First-principles data

Crystal, Space group, System, Theory, Atomic volume [Å^3/atom]
ordered Ta1.5Nb2.5Pt, "Amm2, no. 38", -, r2SCAN, 17.4
BaPt2In2, "I4/mmm, no. 139", at p = 3 GPa, HSE06, 23.6
Ga6P3SbAs2, Cm, -, PBEsol, 22.2
LaTeO3F, P-1, -, r2SCAN, 19.5